In24RhAs7Se48 [P1, No. 1] was studied in r2SCAN+rVV10, where its mean atomic volume equals 27.2 Å³ per atom.

Ge2Se3 [R-3m] was studied in DFT-r2SCAN, where its E_form equals -0.18 eV/atom.